We ran PET-MAD-S 1.6 (machine-learned potential) on a neutral V_Na center in Na2Li4InSb [No. 166] (32-atom supercell, referenced to the pure elements) and found that its defect formation energy is 0.56 eV.
We ran PBE+D4 on a neutral Ba vacancy in rock-salt BaO [Fm-3m] (32-atom cell, Ba-rich) (remark: doubtful: it includes the strain energy of another functional's geometry) and found that its defect formation energy is 6.44 eV.
We ran MS2 on a neutral Mg-on-S antisite in MgSO4 [Cmcm] (36-atom cell, from the pure elements) (remark: doubtful: it includes the strain energy of another functional's geometry) and found that its defect formation energy is 6.16 eV.
When a neutral Sb_Te center (next to 4 Bi and 2 Sb) in a sheet of BiSbTe3 (20-atom supercell, referenced to the pure elements) is calculated with PET-OMat-S+D3(BJ) (machine-learned potential), the defect formation energy is 1.06 eV.
We ran PET-MAD-S 1.6 (machine-learned potential) on a neutral N_i center in ordered Ta0.5Nb0.5C [No. 164] (32-atom supercell, referenced to the pure elements) and found that its defect formation energy is 2.20 eV.
We ran MS2 on a neutral H_i center in alpha-KHF2 (32-atom supercell, referenced to the pure elements) (remark: doubtful: it includes the strain energy of another functional's geometry) and found that its defect formation energy is 4.74 eV.
When a neutral Zr_Hf center in ordered SrHf0.5Zr0.5O3 [No. 127] (40-atom supercell, referenced to the pure elements) is calculated with GGA-PBE (remark: doubtful), the defect formation energy is 0.47 eV.
We ran SevenNet-0 (machine-learned potential) on a neutral Al_Ga center in Ga2AlN3 [No. 44] (30-atom supercell, referenced to the pure elements) and found that its defect formation energy is -1.87 eV.